Q: What does PBE+D3(BJ) give for Li2MgGeO4 [C2/m] (remark: doubtful)?
A: The hole conductivity effective mass (directional harmonic mean) is 1.193 m_e.

Q: What does SCAN give for Mg2SrAs2 [P-3m1, no. 164]?
A: The hole conductivity effective mass (directional harmonic mean) is 0.296 m_e.

Q: What does PW91 give for CSiO4 [F-43m, no. 216] (remark: doubtful)?
A: The hole conductivity effective mass (directional harmonic mean) is 1.457 m_e.

Q: What does PBEsol give for Be4PbSSe4 [Imm2, no. 44]?
A: The hole conductivity effective mass (directional harmonic mean) is 0.414 m_e.

Q: What does PBE+D3(BJ) give for Sb2O3 [P-3m1, no. 164]?
A: The hole conductivity effective mass (directional harmonic mean) is 0.888 m_e.

Task: estimate the PW91 result for an ultrathin sheet of CdF2 (remark: doubtful).
Answer: hole conductivity effective mass (directional harmonic mean) 2.093 m_e

Task: estimate the GLLB-SC result for Mg2SnSiN4 [I-4].
Answer: hole conductivity effective mass (directional harmonic mean) 1.106 m_e

Q: What does PBE give for Al3InCd2O8 [Cm, no. 8] (ε_biax = +4.5% in the (001) plane)?
A: The hole conductivity effective mass (directional harmonic mean) is 2.078 m_e.